DFT results

Formula  Symmetry  Case  Method  Remark  Calculated VBM–CBM gap [eV]  observed
trigonal Ta$_5$Nb  No. 164  +1.5% [0001] uniaxial strain  HSE  -  0.00  -
orthorhombic Rb$_2$I$_3$BrF$_2$  No. 25  -  r²SCAN  -  1.33  -
monoclinic Co$_2$Au$_{10}$InSn$_3$  No. 8  FM spin arrangement  HSE  doubtful: it relaxed to a cell whose proportions differ from the given one's by over 8%  0.00  -
trigonal VSn$_2$PtSe$_8$  No. 156  +0.8% [0001] uniaxial strain  HSEsol  -  0.00  -
Hf4Ga2S  C2/m  -  LDA  -  0.00  -
tetragonal TiRhCoIn  No. 119  -  LDA  -  0.00  -
InAl4As4Sb  R3m  -  GGA-PBEsol  -  0.50  -
hexagonal cadmium(II) selenide  No. 194  initialized in the C2/m phase  SCAN+rVV10  -  0.59  CdSe (phase not stated): band gap 1.67 eV (300 K, direct; zincblende and wurtzite not distinguished)
wurtzite InSb  P63mc  +1.12% shear strain between [11-20] and [0001]  BLYP  -  0.00  unstrained InSb (sphalerite, F-43m): band gap 0.17 eV (300 K, direct)
Bi4Se3  R-3m  -  GGA-PBEsol  -  0.00  -
trigonal Co$_3$Ni$_5$Ge$_4$  No. 156  -  BEEF-vdW  -  0.00  -
Na2PtS2  Immm  -1.6% uniaxial strain along [010]  HSE  -  1.81  -
tetragonal ordered MgSe$_{0.5}$S$_{0.5}$  No. 115  -  GLLB-SC  -  5.39  -
monoclinic PbSi$_4$O$_9$  No. 5  -  HISS  -  5.53  -
trigonal TaNb$_6$WC$_4$  No. 156  -0.5% (0001) biaxial strain  PBEsol+DMFT  -  0.00  -
rhombohedral Na$_3$AuS$_2$  No. 155  -  SG4  -  1.91  -
orthorhombic SrPdNiAl$_5$  No. 44  -  GGA-PBEsol  -  0.00  -
rhombohedral TiVSnS$_6$  No. 146  -  GGA-PBEsol  -  0.00  -
triclinic Pt$_7$Ni$_4$  No. 2  -2% (010) biaxial strain  PBEsol+DMFT  -  0.00  -
tetragonal Fe$_4$Pt$_4$Ni  No. 139  under 8 GPa pressure  PBEsol+DMFT  -  0.00  -
Ba2AlGaSn2H2  P3m1  -  SG4  -  0.48  -
rhombohedral PbLa$_2$ZrO$_6$  No. 155  -  MGGAC  -  2.10  -
InSe  P41212  -  HSE  -  2.32  InSe (γ): band gap 1.25 eV (direct, bulk)
thallium monofluoride  -  2D sheet  rVV10  -  3.45  -
tetragonal DyCuNiGe$_2$  No. 119  -  PBEsol+DMFT  4f levels left out  0.00  -
cubic Cs$_2$TlRhCl$_6$  No. 225  -  revM06  -  4.52  -
hexagonal Ni$_6$ZnPb  No. 187  -  PBEsol+DMFT  -  0.00  -
CsKI2O6  Pm  +1.5% biaxial strain in the (001) plane, other dimensions held  HSE  -  4.38  -
Hf2TaS2Se4  P3m1  -  MS-PBEl  -  0.00  -
orthorhombic Hf$_2$ZrVN$_4$  No. 47  under 3 GPa pressure  LDA  -  0.00  -
monoclinic Ga$_2$Al$_2$P$_3$Sb  No. 8  -  r2SCANh  -  1.50  -
hexagonal Zn$_4$AlGaO$_7$  No. 194  (0001) in-plane biaxial strain of +3%, no out-of-plane cell relaxation  HSE  -  2.89  -